{"compound": "Y₂Hf₂N₃F₂", "space_group": "R-3m", "system": "(0001) face", "method": "r²SCAN", "surface energy [J/m2]": 0.1}
{"compound": "Y₆Mg₃O₂N₂Se₆F₂", "space_group": "P-1", "system": "(1-22) face", "method": "r2SCAN+rVV10", "surface energy [J/m2]": 0.8}
{"compound": "In5Te6", "space_group": "C2/m", "system": "(10-1) surface", "method": "r2SCAN+rVV10", "surface energy [J/m2]": 0.4}
{"compound": "KPdNb₇O₁₉", "space_group": "Pc", "system": "(010) face", "method": "r²SCAN", "surface energy [J/m2]": 0.9}
{"compound": "YCu₂O₄", "space_group": "C2/c", "system": "(001) face", "method": "r2SCAN+U+rVV10", "surface energy [J/m2]": 1.9}
{"compound": "Lu₂Pd", "space_group": "I4/mmm", "system": "(001) face", "method": "r2SCAN+rVV10", "surface energy [J/m2]": 1.1}
{"compound": "LaNi₂Si₂", "space_group": "I4/mmm", "system": "(103) face, spin-restricted", "method": "r²SCAN", "surface energy [J/m2]": 1.2}
{"compound": "W₂MoCl₆", "space_group": "Cmce", "system": "(201) face", "method": "r2SCAN+rVV10", "surface energy [J/m2]": 0.3}
{"compound": "Ti₃IrO", "space_group": "Cmcm", "system": "(001) face", "method": "r²SCAN", "surface energy [J/m2]": 2.3}
{"compound": "Ti8CN2", "space_group": "C2/m", "system": "(010) surface", "method": "r²SCAN", "surface energy [J/m2]": 2.3}
{"compound": "Ti4AlC3", "space_group": "P63/mmc", "system": "(0001) surface", "method": "r²SCAN", "surface energy [J/m2]": 2.1}
{"compound": "WMo₂Fe₃Ge₃", "space_group": "P3m1", "system": "(10-11) face, spin-restricted", "method": "r²SCAN", "remark": "may be polar", "surface energy [J/m2]": 2.6}
{"compound": "La₃Sb₃N", "space_group": "C2/m", "system": "(110) face", "method": "r2SCAN+rVV10", "surface energy [J/m2]": 0.7}
{"compound": "Rh₅CuIn₆", "space_group": "P-3m1", "system": "(01-13) face", "method": "r2SCAN+rVV10", "surface energy [J/m2]": 1.5}
{"compound": "Cd6GeTe8", "space_group": "F-43m", "system": "(331) surface", "method": "r2SCAN+rVV10", "surface energy [J/m2]": 0.3}
{"compound": "CaNiSi₂O₆ clinopyroxene", "system": "(111) face", "method": "r2SCAN+U", "surface energy [J/m2]": 1.2}